DFT results

Within DFT (r2SCAN), MoNbSe3Te in P3m1, trigonal is found to have a D(E) averaged from about 0.2 eV below to about 0.2 eV above EF of 0.494 states/eV per atom.